DFT results

| Compound | Space group | Case | Method | Remark | Result |
|---|---|---|---|---|---|
| RuSi | Pm$\bar{3}$m | stretched along [111] with all other stress components relaxed to a constant 8 GPa hydrostatic pressure, stress and strain in excess of their hydrostatic values | DFT (r2SCAN) | - | volumetric strain at a tensile strain of 1% 0.3 %; volumetric strain at a tensile strain of 2.5% 0.8 %; volumetric strain at a tensile strain of 5% 1.7 %; volumetric strain at a tensile strain of 7.5% 2.8 % |
| Ni$_2$Si | Pnma | Br trapped at a vacancy of Si, Si vacancy creation plus Br insertion beside 10 Ni, chemical potentials set by Br$_2$ gas and pure silicon | PBEsol on rescaled r²SCAN geometries | not checked against measurements | E$_{sol}$ (no ZPE) 4.20 eV; solution energy E$_{sol}$ with r²SCAN ZPE 4.22 eV |
| one Sc atom on free-standing monolayer h-BN with a 21.8° tilt boundary of pentagons and heptagons, with N-N bonds | - | where it lands from below | r²SCAN+rVV10 | this method missed its lab check | vertical displacement from the sheet midplane, upward positive -2.01 Å |
| adsorbate-free Si(001)-(2x1) | - | band of the symmetric Ge-H stretch of GeH2 bonded to two Ge (one mode per cell) at the reacting site after the step Ge2H6(g) → Ge2H5* + H* (at neighbouring atoms of two dimers in one row (bare Si and bare Ge)), cell covering 2.4 square nanometres | DFT-PBEsol | not checked against measurements; the product may have lower forms | I$_{IR}$ per cell (E ⊥ surface) 25 km/mol |
| 4H-SiC | - | complex of a C-on-Si antisite defect and a vanadium substitutional on Si, 4H polytype, charge 0, C1 symmetry, local vibrational mode: the 2nd highest of 6, in a phonon gap | DFT (r2SCAN) | - | fraction of the mode's kinetic energy on one C atom 1.68 Å from the defect C atom 0.27; proportion of the vibrational mode's kinetic energy localised on the carbon of the defect 0.13; fraction of the mode's kinetic energy on one C atom 1.67 Å from the defect C atom 0.12; fraction of the mode's kinetic energy on one C atom 1.69 Å from the defect C atom 0.11; fraction of the mode's kinetic energy on one C atom 1.63 Å from the defect C atom 0.07; fractional contribution to the mode kinetic energy from a C atom in the neighbourhood of the defect 0.04 |
| parallel-plate capacitor of wurtzite-type Al$_{0.67}$Sc$_{0.33}$N(0001) with both Pt(111) plates grounded | - | 8 cation planes thick, ordered alloy with zigzag chains of the rarer cation, fcc Pt strained to fit the film, abrupt single-domain model, with Ga in place of all the outermost cations at its top interface, polarized toward the top interface | PBEsol on r²SCAN+rVV10 geometries | not checked against measurements | top-contact Schottky barrier for electrons minus that of the stoichiometric contact 0.04 eV |
| hydroxylated monoclinic HfO2(-111), with 2.3 terminal OH and 2.3 bridging OH per nm² | - | band of the O-H stretch of OH bonded to Hf (one mode per cell) at the reacting site before the step O-H* + Ru(EtCp)(dmpd) → O-Ru(EtCp)* + Hdmpd (dmpd = 2,4-dimethylpentadienyl), 1.3 nm² cell | rev-vdW-DF2 | - | average length of the stretching bonds 0.972 Å |
| 3C-GaP | - | complex of a Te substitutional on P and a Ga-site vacancy, charge -1, spin 1/2, about Cs symmetry, nucleus: P with 3 Ga at 2.35 Å, with the most spin | DD-PBE0 on HSE06 geometries | the isotropic part lacks core polarization | isotropic hfcc a(³¹P) 324 MHz; anisotropic part of the ³¹P hyperfine tensor, (A∥ − a$_{iso}$)/2 193 MHz |
| β-Ga$_2$O$_3$ | C2/m | complex of an Al substitutional on Ga and a Fe substitutional on Ga, charge +1, spin 2, on the Ga site with 6 O at a mean 2.00 Å and the Ga site with 6 O at a mean 2.00 Å, about C1 symmetry, nucleus: Fe with 6 O at 1.86 to 2.18 Å, part of the defect and with the most spin | hybrid DFT (HSE06) | transition-metal guests' couplings missed their lab check; the ground state is unsure; the orbital term is left out, and may be large | isotropic component of the ⁵⁷Fe A tensor -16.5 MHz; axial component T of the ⁵⁷Fe hyperfine tensor (A∥ = a$_{iso}$ + 2T) 3.42 MHz |
| clean InP(110) slab | - | F atom (bonded to P of the surface) of reacted SF6 (split into F3S (with no bond to the surface), 2 × F (on In) and F (on P)), at a coverage of 0.68/nm² | r²SCAN ΔSCF on r²SCAN+rVV10 geometries | its lab check passed, but had no case like this; other products may be lower | F 1s BE (vs. E$_{vac}$ of the adsorbate-free surface, one-point calibration to experiment) 690.82 eV |
| the reaction Al(N(CH3)2)2(Cp)* → Al(N(CH3)2)(Cp)* + N(CH3)2* on Al-terminated NiAl(100) | - | - | harmonic transition-state theory on r²SCAN+rVV10//rev-vdW-DF2 | the same calculation in rev-vdW-DF2 missed its lab check on barriers | log10 γ at 300 °C, γ = reaction probability per gas-surface collision 0.0 |
| intermediate in the aqueous cleavage of the Si-O bond of Si-OH at a bridgehead of the cage Si(OSiH2O)3SiH (a cluster model of SiO2) by water (helped by H3PO4) | - | 3 further explicit waters, etchant at 1 mol/L, associative path; at this point: adduct | ωB97M-V/SMD//B3LYP-D4 | - | Si-O WBO (bond to leaving group) 0.71; IAO-derived charge of the silicon center 1.86 e; IAO partial charge of the leaving oxygen atom -0.85 e |
| ZnTe | F-43m | Sn on Zn's site, net spin 0 μB at charge +2 and 1 μB at charge +1 | hybrid DFT (HSE06) | such energies were too low in their lab check | E$_{em}$ for electron capture at q = +2 (vertical, if radiative) 1.17 eV; E$_{opt}$ (vertical), electron photoionization to the conduction band from charge +1 1.83 eV; vertical luminescence energy for valence-band hole capture, initial defect charge +1 0.42 eV; vertical photoionisation energy for hole release from charge state +2 1.07 eV |
| reaction AlH3(N(CH3)3)* → AlH3* + N(CH3)3* on Al-terminated RuAl(100) precovered with 1.9 chd per nm² | - | 1.61 nm² cell, chd: 1,3-cyclohexadiene | harmonic transition-state theory on rev-vdW-DF2 | this method missed its lab check on clean surfaces' barriers; only an estimate, as no saddle converged; may be too fast, as any rise to the separated fragments isn't counted | log₁₀ of the forward rate constant k$_f$ (s⁻¹) at 200 °C 4.7; log₁₀ of the forward rate constant k$_f$ (s⁻¹) at 300 °C 6.4; log₁₀ of the forward rate constant k$_f$ (s⁻¹) at 400 °C 7.7; log10 γ (reaction probability per gas-phase collision with the surface, no blocking by the layer, 300 °C) 0.0 |
| Ni$_2$Al$_3$ | P$\bar{3}$m1 | vacancy-mediated Li diffusion, replacing nickel, with a nickel-site vacancy as its partner | RPBE on r²SCAN geometries | not checked against measurements | vacancy–solute binding energy, positive for attraction 0.06 eV |
| In-Ga-O in the amorphous phase (In:Ga at. ratio 3:1) | - | In atom (bonded to 6 O and 1 H; to 6 O without the defect; 2.32 Å from the defect) at interstitial H (charge -1; as H on metal; nearest metals In at 1.8 Å, In at 2.3 Å, Ga at 2.4 Å, Ga at 2.6 Å and Ga at 2.9 Å) | HSE06 on r²SCAN geometries | such values missed their lab check, which had only other elements; a learned potential made the glass; it may ionize in a larger cell; usually not the lowest form at this charge | ¹¹⁵In NQCC (C_Q) 261 MHz |
| the reaction SiH2Cl2* → SiHCl2* + H* on Co/Si-terminated CoSi(100) precovered with 1.3 iPr-amd per nm² | - | 1.56 nm² cell, iPr-amd: N,N'-diisopropylacetamidinate | harmonic transition-state theory on RPBE//rev-vdW-DF2 | - | lg(k$_{rev}$/s⁻¹) at 300 °C, site-normalised, unit coverages 8.0; log10 γ (reaction probability per gas-phase collision with the surface, no blocking by the layer, 300 °C) -4.7 |
| P-site-doped GaP (F-43m) with 7.7×10²⁰ Ge atoms per cm³ (3.12% of that sublattice) | - | without spin-orbit coupling, periodic arrangement of neutral dopant atoms, undoped bulk r2SCAN cell dimensions | LAK on r²SCAN geometries | not checked against measurements | valence band edge shift due to doping (lowest split component) -0.536 eV; Bloch spectral weight of the lowest level of the split VBM 17 %; doping-induced shift of the second-lowest sublevel of the split valence band edge 0.221 eV; weight of the second-lowest split VBM level in the spectral function 82 % |
| amorphous Ru$_{30}$Al$_{45}$N$_{25}$ (a-Ru$_{30}$Al$_{45}$N$_{25}$) | - | melt-quenched, static structure | LDA + Kubo-Greenwood on PBEsol geometries | the same calculation in r2SCAN missed its lab check on glasses; the true value may be far higher, owing to localization; its elements have begun to separate, so it may depend on the cell's size; not fully relaxed; a learned potential made the glass | residual resistivity ρ$_0$ 418 μΩ·cm |
| H/diamond(110) | - | neutral As atom on C's site, cell cross-section 1.07 nm² parallel to the surface | HSE06-D3(BJ)//r²SCAN+rVV10 | r2SCAN+rVV10 missed its lab check; a carrier lies partly on the slab's underside; its electronic state is in doubt | segregation energy from the fifth to the second atomic layer (negative if favorable) -0.94 eV; segregation energy E$_{seg}$ in the third atomic layer relative to the fifth (negative if favourable) -0.25 eV; segregation energy from the fifth atomic layer to the fourth atomic layer (negative if favourable) -0.05 eV; segregation energy from the fifth atomic layer to the top atomic layer, with that site's H gone to the gas as ½ H2 (negative if favourable) -5.36 eV |
| clean Cu(111) surface | - | C atom (in C10H10La; bonded to H, 2 C and La; one of 10 alike) of reacted LaCp3 (split into C10H10La (on Cu) and C5H5 (on Cu)), at a coverage of 1.14/nm² | r²SCAN+rVV10 | other products may be lower | d(C–H) 1.08 Å; shortest C-C bond distance 1.41 Å; maximum bond distance r$_{max}$(C–C) 1.42 Å; d(C–La) 2.79 Å; height above the topmost non-hydrogen atom of the adsorbate-free surface 4.5 Å |
| Ga-Zn-O in the amorphous phase (Ga:Zn at. ratio 1:1) | - | Zn atom (bonded to 4 O at 1.94 to 2.02 Å) (the lower in coupling of 2 such), melt-quench model no. 5, without defects | r²SCAN with semicore states | such values missed their lab check; a learned potential made the glass | C_Q(⁶⁷Zn) 17.7 MHz |
| HfZrO4 | Pc | Ta on Hf's site next to interstitial H, net spin 0 μB at charge -2 and 1 μB at charge -3 | HSE06 + one-dimensional multiphonon theory | such values missed their lab check badly, and real capture can be far faster | direct NMP electron capture cross section, 300 K, charge state -2 7.2e-19 cm²; direct NMP electron capture cross section, 150 K, charge state -2 6.9e-20 cm²; direct NMP electron capture cross section, 450 K, charge state -2 2.1e-18 cm²; direct multiphonon rate coefficient for electron capture at T = 300 K into the defect with initial charge q = -2 6.2e-12 cm³/s; E$_a$ of the electron capture cross section around 300 K, defect initially in charge state -2 0.07 eV |
| rhombohedral Sb$_2$Te$_3$ | R$\bar{3}$m | Bi substitutional on Te, Wyckoff 6c, CN = 3 (Sb), d$_{avg}$ = 3.00 Å, μ$_i$ = μ$_i$(elemental phase) | r²SCAN+rVV10 with HSE06 band edges | an unsure finite-size correction; not checked against measurements | midgap formation energy 0.21 eV; thermodynamically stable charge state at E$_F$ = E$_{VBM}$ + E$_g$/2 -1 e |